{"compound": "Si at the Σ9 (221)[1-10] symmetric tilt grain boundary in fcc Rh", "system": "substituting for Rh, 1.15 solute atoms per nm²", "method": "DFT (r2SCAN)", "minimum Si-Rh distance [Å]": 2.35, "q_Bader(Si solute) [e]": 0.90, "GB expansion along the plane normal, referenced to the clean GB [Å]": -0.05}